Computed values

According to HSE06 on r2SCAN geometries, the nearest metal to an H on metal at an O vacancy holding two H (charge 0) in amorphous InGaZnO4 of low density (5.24 g/cm³) (remark: such values missed their lab check; a learned potential made the glass; most sites include a lasting rearrangement of the glass) has a site-averaged magnitude of the ⁶⁷Zn NMR quadrupolar coupling C_Q (6 such Zn sites) of 25.4 MHz, a smallest absolute ⁶⁷Zn NQCC (C_Q) of 6 sites with Zn in that position of 15.7 MHz, a ⁶⁷Zn NMR quadrupolar coupling magnitude abs(C_Q), highest of 6 Zn sites of 35.0 MHz and a 1σ scatter of absolute ⁶⁷Zn C_Q values over 6 sites occupied by Zn of 8.1 MHz.